Calculated properties

Formula; Symmetry; Method; ρλ along the worst axis [×10⁻¹⁶ Ω m²]
AcPaPt2Ge2; P-3m1, no. 164; r2SCAN; 436
NiCu3Ga; Cmcm, no. 63; r2SCAN; 11.9
MgRh2Ga; P4/mmm, no. 123; r2SCAN; 11.6
TiSb3S8; R-3m, no. 166; r2SCAN+rVV10; 208